initially bare rutile SnO2(110), after replacing 3.1 O per nm² by S, reaction O(surface) + H2S(g) → S(surface) + H2O(g), 1.29 nm² cell by HSE06//r2SCAN+rVV10 (remark: not checked against measurements; sensitive to the slab's thickness) => cumulative average reaction energy up to this coverage, starting from zero -0.56 eV, mean differential reaction energy over the coverage step from 2.3 per nm² to this coverage -0.18 eV
Ge(100)-(2×1), with one OH and one H on each dimer, and every OH on the same side of the row, after replacing 3.1 OH per nm² by F, reaction OH(surface) + 1/2 F2(g) → F(surface) + 1/2 O2(g) + 1/2 H2(g), 1.28 nm² cell by rev-vdW-DF2//r2SCAN+rVV10 (remark: r2SCAN+rVV10 missed its lab check on metals) => cumulative average reaction energy up to this coverage, starting from zero -0.56 eV